First-principles data

With DFT (r2SCAN), we obtain for the 197Au Mössbauer parameters of tetragonal Rb2AuNpO6 in I4/mmm a Mössbauer quadrupole splitting of gold of 0.69 mm/s, a principal EFG component Vzz at the Au site of 6.55 ×10²¹ V/m² and a η of the EFG at Au of 0.00. With DFT (r2SCAN), we obtain for the 193Ir Mössbauer spectrum of Ba3IrIn2 in C2/c a Mössbauer quadrupole splitting of iridium of -6.67 mm/s, a principal EFG component Vzz at the Ir site of -43.2 ×10²¹ V/m² and a η of the EFG at Ir of 0.10. Calculations on the 193Ir Mössbauer spectrum of La6RuIrPt2 in R3 with DFT (r2SCAN) yield a Mössbauer quadrupole splitting of iridium of -0.65 mm/s, a principal EFG component Vzz at the Ir site of -4.24 ×10²¹ V/m² and a η of the EFG at Ir of 0.00. Calculations on the 193Ir Mössbauer parameters of orthorhombic Sr2LaIr in Amm2 with r2SCAN+rVV10 yield a Mössbauer quadrupole splitting of iridium of -2.03 mm/s, a principal EFG component Vzz at the Ir site of -12.9 ×10²¹ V/m² and a η of the EFG at Ir of 0.33. Calculations on the 197Au Mössbauer parameters of rhombohedral SrMgAgAu in R3m with DFT (r2SCAN) yield a Mössbauer quadrupole splitting of gold of 2.17 mm/s, a principal EFG component Vzz at the Au site of 20.4 ×10²¹ V/m² and a η of the EFG at Au of 0.00. With DFT (r2SCAN), we obtain for the 197Au Mössbauer spectrum of BaAuZn2Al in Imm2 a Mössbauer quadrupole splitting of gold of 1.58 mm/s, a principal EFG component Vzz at the Au site of 14.7 ×10²¹ V/m² and a η of the EFG at Au of 0.30. Calculations on the 193Ir Mössbauer parameters of tetragonal Sc2RhIr in P4/mmm with DFT (r2SCAN) yield a Mössbauer quadrupole splitting of iridium of 0.05 mm/s. Calculations on the 193Ir Mössbauer parameters of monoclinic SrIrVO6 in C2 with DFT (r2SCAN) yield a Mössbauer quadrupole splitting of iridium of 1.07 mm/s, a principal EFG component Vzz at the Ir site of 6.54 ×10²¹ V/m² and a η of the EFG at Ir of 0.60. Calculations on the 197Au Mössbauer spectrum of Hf2ZrRhAu2Al3 in Amm2 with DFT (r2SCAN) yield a Mössbauer quadrupole splitting of gold of -1.38 mm/s, a principal EFG component Vzz at the Au site of -12.9 ×10²¹ V/m² and a η of the EFG at Au of 0.21. Calculations on the 193Ir Mössbauer parameters of trigonal MnIrAsO6 in P-31c with DFT (r2SCAN) yield a Mössbauer quadrupole splitting of iridium of 0.29 mm/s, a principal EFG component Vzz at the Ir site of 1.86 ×10²¹ V/m² and a η of the EFG at Ir of 0.00. Calculations on the 197Au Mössbauer spectrum of AuSnF in C2 with DFT (r2SCAN) yield a Mössbauer quadrupole splitting of gold of 2.78 mm/s, a principal EFG component Vzz at the Au site of 26.2 ×10²¹ V/m² and a η of the EFG at Au of 0.02. Calculations on the 197Au Mössbauer parameters of triclinic Cu6Au2Zn3 in P-1 with DFT (r2SCAN) yield a Mössbauer quadrupole splitting of gold of -1.86 mm/s, a principal EFG component Vzz at the Au site of -15.7 ×10²¹ V/m² and a η of the EFG at Au of 0.87. Calculations on the 197Au Mössbauer parameters of monoclinic Tl2Au2UTe4 in C2/m with r2SCAN+rVV10 yield a Mössbauer quadrupole splitting of gold of 0.65 mm/s, a principal EFG component Vzz at the Au site of 6.06 ×10²¹ V/m² and a η of the EFG at Au of 0.16. Calculations on the 193Ir Mössbauer parameters of tetragonal Sr2IrPd3Sb4 in P-4m2 with DFT (r2SCAN) yield a Mössbauer quadrupole splitting of iridium of -0.32 mm/s, a principal EFG component Vzz at the Ir site of -2.09 ×10²¹ V/m² and a η of the EFG at Ir of 0.00. Calculations on the 197Au Mössbauer parameters of hexagonal Hf4AuGeN2 in P-6m2 with DFT (r2SCAN) yield a Mössbauer quadrupole splitting of gold of -5.33 mm/s, a principal EFG component Vzz at the Au site of -50.2 ×10²¹ V/m² and a η of the EFG at Au of 0.00. With r2SCAN+rVV10, we obtain for the 197Au Mössbauer spectrum of BaAuSb in I41md a Mössbauer quadrupole splitting of gold of 4.95 mm/s, a principal EFG component Vzz at the Au site of 46.7 ×10²¹ V/m² and a η of the EFG at Au of 0.00. Calculations on the 197Au Mössbauer parameters of tetragonal Y5AuGa4 in P4/mmm with DFT (r2SCAN) yield a Mössbauer quadrupole splitting of gold of -0.05 mm/s. Calculations on the 193Ir Mössbauer parameters of orthorhombic Ba8IrAu3 in C222 with DFT (r2SCAN) yield a Mössbauer quadrupole splitting of iridium of -0.33 mm/s, a principal EFG component Vzz at the Ir site of -2.12 ×10²¹ V/m² and a η of the EFG at Ir of 0.31. With r2SCAN+rVV10, we obtain for the 197Au Mössbauer parameters of monoclinic RbAuI2Cl2 in P21/c a Mössbauer quadrupole splitting of gold of 1.08 mm/s, a principal EFG component Vzz at the Au site of 9.56 ×10²¹ V/m² and a η of the EFG at Au of 0.62. Calculations on the 197Au Mössbauer parameters of triclinic CsAuSiH6 in P1 with DFT (r2SCAN) yield a Mössbauer quadrupole splitting of gold of -10.64 mm/s, a principal EFG component Vzz at the Au site of -100 ×10²¹ V/m² and a η of the EFG at Au of 0.03. Calculations on the 193Ir Mössbauer parameters of orthorhombic V2RuIr in Cmcm with DFT (r2SCAN) yield a Mössbauer quadrupole splitting of iridium of 0.71 mm/s, a principal EFG component Vzz at the Ir site of 4.33 ×10²¹ V/m² and a η of the EFG at Ir of 0.60. Calculations on the 193Ir Mössbauer parameters of orthorhombic Ti3NiIr2In2Al in Amm2 with DFT (r2SCAN) yield a Mössbauer quadrupole splitting of iridium of 3.92 mm/s, a principal EFG component Vzz at the Ir site of 24.1 ×10²¹ V/m² and a η of the EFG at Ir of 0.57. Calculations on the 197Au Mössbauer parameters of orthorhombic Sr2PdAuIn4 in Amm2 with DFT (r2SCAN) yield a Mössbauer quadrupole splitting of gold of 1.22 mm/s, a principal EFG component Vzz at the Au site of 10.0 ×10²¹ V/m² and a η of the EFG at Au of 0.97. Calculations on the 197Au Mössbauer parameters of orthorhombic BaAu2GeS4 in I222 with r2SCAN+rVV10 yield a Mössbauer quadrupole splitting of gold of -4.82 mm/s, a principal EFG component Vzz at the Au site of -45.4 ×10²¹ V/m² and a η of the EFG at Au of 0.02. With DFT (r2SCAN), we obtain for the 197Au Mössbauer parameters of trigonal Pt3CuAu2 in P-3m1 a Mössbauer quadrupole splitting of gold of -0.07 mm/s. Calculations on the 193Ir Mössbauer parameters of hexagonal Sr2IrGa3 in P63/mmc with DFT (r2SCAN) yield a Mössbauer quadrupole splitting of iridium of -1.32 mm/s, a principal EFG component Vzz at the Ir site of -8.58 ×10²¹ V/m² and a η of the EFG at Ir of 0.00. With DFT (r2SCAN), we obtain for the 193Ir Mössbauer parameters of rhombohedral Y4Ir2Zn in R-3m a Mössbauer quadrupole splitting of iridium of 0.02 mm/s. With DFT (r2SCAN), we obtain for the 193Ir Mössbauer parameters of tetragonal Sc5IrAg4 in P4/mmm a Mössbauer quadrupole splitting of iridium of -0.71 mm/s, a principal EFG component Vzz at the Ir site of -4.63 ×10²¹ V/m² and a η of the EFG at Ir of 0.00. With DFT (r2SCAN), we obtain for the 197Au Mössbauer parameters of tetragonal AuTl2 in I4/mcm a Mössbauer quadrupole splitting of gold of -2.19 mm/s, a principal EFG component Vzz at the Au site of -20.7 ×10²¹ V/m² and a η of the EFG at Au of 0.00. With r2SCAN+rVV10, we obtain for the 197Au Mössbauer parameters of cubic Pr3Au3Bi4 in I-43d a Mössbauer quadrupole splitting of gold of -0.15 mm/s, a principal EFG component Vzz at the Au site of -1.44 ×10²¹ V/m² and a η of the EFG at Au of 0.00. Calculations on the 197Au Mössbauer parameters of rhombohedral AuRhTe2 in R-3m with r2SCAN+rVV10 yield a Mössbauer quadrupole splitting of gold of -4.51 mm/s, a principal EFG component Vzz at the Au site of -42.5 ×10²¹ V/m² and a η of the EFG at Au of 0.00. With DFT (r2SCAN), we obtain for the 197Au Mössbauer parameters of tetragonal Au2ZrGe in P4/mmm a Mössbauer quadrupole splitting of gold of -1.06 mm/s, a principal EFG component Vzz at the Au site of -9.94 ×10²¹ V/m² and a η of the EFG at Au of 0.16.